According to PW91, 6H-SiC [No. 186] (P63mc starting geometry (form 2)) (remark: doubtful: it includes the strain energy of another functional's geometry) has an energy relative to the P63mc (form 1) phase of -0.08 meV atom⁻¹.